DFT results

| compound | theory | remark | result |
|---|---|---|---|
| Na_1 on clean AlN(10-10) | HSE06//r2SCAN+rVV10 | the same calculation in r2SCAN+rVV10 missed its lab check on barriers | hopping diffusion barrier in the second easiest direction 0.717 eV |
| single Hf adatom on monolayer MoS2 | PBEsol | the same calculation in r2SCAN+rVV10 missed its lab check on barriers; the adatom is metastable, as it's lower once it enters or rearranges the surface; assumes that the spin changes freely along the path | hopping diffusion barrier in the second easiest direction 0.609 eV |
| Rh_1 on clean GaAs(110) | rev-vdW-DF2 | the same calculation in r2SCAN+rVV10 missed its lab check on barriers; it lies within the top layers, so is no ordinary adatom; the saddle lies beneath the surface | hopping diffusion barrier in the second easiest direction 1.066 eV |
| a single Re adatom on Cu(110) | RPBE | the same calculation in r2SCAN+rVV10 missed its lab check on barriers; the adatom is metastable, as it's lower once it enters or rearranges the surface; functionals disagree on its spin | hopping diffusion barrier in the second easiest direction 1.497 eV; barrier for exchange with a surface atom 0.076 eV |